Simulation summary

| Crystal | Space group | System | Theory | Remark | Result |
|---|---|---|---|---|---|
| the reaction Ru(Me-amd)2(CO)2* + O* → Ru(Me-amd)2(CO)* + CO2* on Ru(0001) | - | Me-amd: N,N'-dimethylacetamidinate | rev-vdW-DF2 | this method puts whole depositions too far uphill | ΔE_rxn (species adsorbed separately) -0.03 eV |
| methyl-terminated amorphous SiO2 with residual OH (2.8 Si-CH3 and 1.4 OH per nm²), a model of SiOCH | - | reaction O-H* + HfCp2Me2 → O-Hf(C5H5)2Me* + CH4 (HfCp2Me2 = bis(cyclopentadienyl)dimethylhafnium), simulation cell cross-section 1.45 nm² | rev-vdW-DF2//r2SCAN+rVV10 | not checked against measurements; one patch of a glass that a learned potential made; the slab may have a lower form | reaction energy from the separated reactants to the adsorbed products -2.68 eV; reaction energy from the separated reactants to the separated products -2.53 eV; energy of desorption of the volatile product 0.16 eV |
| otherwise uncovered silicon (001) surface with 2×1 periodicity | - | reaction SiCl3* → SiCl2* + Cl* (decomposition of an adsorbed fragment; the group's Cl moves to a surface Si atom that is two bonds from its site, and its Si atom bonds to a surface Si atom that is two bonds from its site) at the two atoms of one dimer (Si-SiCl3 and Si-Cl), periodic surface cell, 2.36 nm² | RPBE//r2SCAN+rVV10 | not checked against measurements; a state with two lone dangling bonds may have a lower, spin-polarized form | energy of the products relative to the reactants -0.37 eV |
| monoclinic indium gallium zinc oxide | P2/m | Sn-vacancy pair (Sn_In–V_In), Ga and Zn ordered in rows, charge -1, spin 1/2, on the In site with 6 O at a mean 2.19 Å and the In site with 6 O at a mean 2.19 Å, about C1 symmetry, nucleus: O with 1 Zn at 2.02 Å and 2 In at 2.23 Å, with the most spin | r2SCAN on HSE06 geometries | in a test radical the isotropic part was over 25% off the all-electron value | isotropic ¹⁷O hyperfine constant A_iso -93.3 MHz; ¹⁷O anisotropic HFCC A_aniso (A∥ = A_iso + 2A_aniso) -117 MHz |
| t-Hf0.5Zr0.5O2 (112) slab in vacuum (P42/nmc, 8 cation layers) | - | planes indexed in a 3.6 × 3.6 × 5.2 Å lattice, alternating hafnium and zirconium planes, NH replacing oxygen at 3 site(s) per 37 Å² on each face | PBEsol on r2SCAN+rVV10 geometries | not checked against measurements; rough, as the bare film leaves this phase | reaction energy ΔE per replacement of O with NH on the pristine film, consuming NH3 and releasing H2O (negative if favourable) 0.922 eV |
| clean GaN (10-10) | - | reaction GaCl3(g) → GaCl2* + Cl* (dissociative adsorption; GaCl2 goes to the N atom and Cl to the Ga atom) at two bonded surface atoms (bare Ga and bare N), periodic surface cell, 1.32 nm² | HSE06-D3(BJ)//r2SCAN+rVV10 | not checked against measurements | pre-reaction adsorption energy, negative when bound -3.47 eV |
| 4H-carborundum | - | vacancy-H pair (V_Si–H_i), 4H polytype, charge 0, spin 3/2, on the hexagonal site of Si, about C3v symmetry, nucleus: C with 4 Si at 1.88 to 1.89 Å, 2.91 Å from the atom with the most spin, mean of 6 alike | HSE06 | a state with opposed spins is lower; not HSE06's ground state | principal ¹³C hyperfine coupling constant of smallest magnitude 4.53 MHz; principal ¹³C hyperfine coupling constant of intermediate magnitude 4.65 MHz; ¹³C hyperfine principal value A_zz (largest in magnitude) 9.57 MHz; core contribution to A_iso(¹³C) -1.62 MHz |
| the gas-phase dissociation V(O)H3 → V(O)H2 + H | - | - | CCSD(T)//ωB97X-D3(BJ) | not checked against measurements; some of this molecule's thresholds have a large triples correction | bond dissociation energy at 0 K 2.27 eV |
| wurtzite GaN with Be on 25% of the cation sites and Hf on 25% of the cation sites | - | stress-free, one quasi-random Ga24Be12Hf12N48 cell, single domain | LDA | not checked against measurements | e33 1.69 C m⁻²; e31 -0.46 C m⁻²; e15 -0.16 C m⁻²; e31,f -1.28 C m⁻² |
| the gas-phase reaction CoCp(CO)(NH3) → CoCp(NH3) + CO | - | - | a collision-limit estimate on r2SCAN-D4//PBE0-D3(BJ) | not checked against measurements; a ground state's spin is unsure | upper-bound log10 k(p→∞) at 200 °C, with k in s⁻¹ -0.5; upper-bound log10 k(p→∞) at 300 °C, with k in s⁻¹ 2.6; upper-bound log10 k(p→∞) at 400 °C, with k in s⁻¹ 4.7 |
| reaction Ir(CH2CHCH2)3(g) + 51/4 O2(g) → Ir(s) + 9 CO2(g) + 15/2 H2O(g) | - | - | optB88-vdW//rev-vdW-DF2 | this method missed its lab check, putting depositions too far uphill | reaction energy from total electronic energies -54.66 eV; reaction Gibbs energy at 200 °C with all gaseous species at partial pressures of 1 bar -55.91 eV; reaction Gibbs energy at 300 °C with all gaseous species at partial pressures of 1 bar -56.24 eV; reaction Gibbs energy at 400 °C with all gaseous species at partial pressures of 1 bar -56.58 eV |
| AlH2(CH3CH(CH3)O) on Al3Ti(110), Al termination | - | - | detailed balance with unit sticking on rev-vdW-DF2 | this method missed its lab check on binding energies | common logarithm of the desorption rate coefficient k_des in s⁻¹ at 200 °C -6.3; common logarithm of the desorption rate coefficient k_des in s⁻¹ at 300 °C -2.0; common logarithm of the desorption rate coefficient k_des in s⁻¹ at 400 °C 1.0 |
| amorphous In-Ga-Zn-O (In:Ga:Zn = 3:1:2) | - | Ga atom (bonded to 4 O at 1.85 to 1.91 Å), pristine, quenched model 3 | LAK on r2SCAN geometries | such values missed their lab check; a learned potential made the glass; the sign means little, as η is near 1 | ⁷¹Ga quadrupolar coupling constant C_Q 12.6 MHz |
| clean Mo(110) surface | - | reaction ZnEt2 → ZnEt* + Et* (ZnEt2 = diethylzinc), simulation cell cross-section 1.12 nm² | RPBE//r2SCAN+rVV10 | not checked against measurements | reaction energy from the separated reactants to the adsorbed products -1.14 eV |
| t-HfO2 (001) slab in vacuum (P42/nmc, 2 cation layers) | - | indexing cell: 3.6 × 3.6 × 5.2 Å, adsorbates: none, symmetry: constrained | LDA on r2SCAN+rVV10 geometries | not checked against measurements; keeps its phase only while its symmetry is held | surface formation energy (mean of both faces) 1.61 J/m^2; relative energy ΔE referenced to monoclinic P21/c bulk 1391.2 meV per cation; absolute difference in E_vac between the top and bottom surfaces 0.00 eV |
| one Li atom on free-standing pristine monolayer 1H-MoS2, at 4% biaxial tension | - | at the transition state for passing through | r2SCAN+rVV10 | - | perpendicular distance from the mid-plane of the sheet 0.25 Å; Bader charge on the Li atom 0.81 e; μ_Li (Hirshfeld) 0.07 μB; M_tot 3 μB; shortest lithium–molybdenum distance 2.26 Å; shortest lithium–sulfur distance 2.29 Å |